Simulation summary

WVSe3Te (space group P3m1, #156) was studied in r2SCAN+D3(BJ), where its volume equals 21.6 Å^3/atom.
V2ZnN (space group R-3m) was studied in GGA-PBEsol, where its electronic density of states near the Fermi level (within about 0.2 eV) equals 0.595 states/eV per atom, its average electron speed at the Fermi level equals 3.151 10⁵ m/s, its arithmetic mean of the Voigt and Reuss shear moduli equals 112.4 GPa, its modulus of elasticity (Hill average) equals 280.0 GPa, its elastic modulus C11 equals 371.4 GPa and its elastic modulus C12 equals 69.08 GPa.
Within GGA-PBEsol, NiHf (space group P4/nmm, #129) (remark: without LO-TO splitting) is found to have a top zone-centre optical mode of 184 cm^-1.
TaSb2 (space group Immm, #71) was studied in GGA-PBEsol, where its volume equals 23.5 Å^3/atom.
Mo3Nb2Si (space group Cmmm, #65) was studied in LDA (remark: doubtful: it includes the strain energy of another functional's geometry), where its formation energy per atom equals -0.16 eV/atom.
Within HSE06, Heusler AlRu2Nb (+1% uniaxial strain along [111]) is found to have an E(ε) − E(0) of 1.643 meV/atom and a σ (uniaxial, tension positive) of 3.626 GPa.
Ge4SnC3 (space group P3m1) was studied in MACE-MPA-0 (machine-learned potential), where its elastic modulus C44 equals 27.67 GPa, its Poisson's ratio ν_H in the Hill approximation equals 0.311, its longitudinal wave speed c_L in a polycrystal equals 4.525 km/s, its transverse acoustic velocity v_T in polycrystalline form equals 2.371 km/s and its elastic-constant Debye temperature T_D equals 311.9 K.
Within GGA-PBEsol, Al2Cu3Ir (space group Cmmm, #65) is found to have an electronic density of states near the Fermi level (within about 0.2 eV) of 0.443 states/eV per atom, an arithmetic mean of the Voigt and Reuss shear moduli of 63.81 GPa, a modulus of elasticity (Hill average) of 169.8 GPa, a Poisson's ratio ν_H in the Hill approximation of 0.331, a longitudinal wave speed c_L in a polycrystal of 5.166 km/s and a transverse acoustic velocity v_T in polycrystalline form of 2.598 km/s.
Within r²SCAN, KRb2CsH4 (space group P4/mmm, #123) (-3% biaxial strain in the (001) plane) is found to have a lowest optical phonon frequency at Γ (imaginary shown as negative) of 33.21 cm^-1.
Within HSE06, Ga3AlPAs3 (space group Pmm2) (+1.5% biaxial strain in the (001) plane) is found to have a calculated E_gap of 1.75 eV.
Within HSE06, PbAu2BaTe4 (space group I222, #23) is found to have a volume of 35.7 Å^3/atom.
NiCoBaP2 (space group I-4m2, #119) was studied in vdW-DF2, where its volume equals 20.0 Å^3/atom.